Task: estimate the ωB97M-V/SMD//B3LYP-D4 with no outer waters result for aqueous [RuO(OH)4] (distorted square pyramidal, singlet).
Answer: Wiberg bond order between Ru and the oxo ligand 1.68 and bond order between ruthenium and coordinated OH⁻ from Wiberg analysis 0.70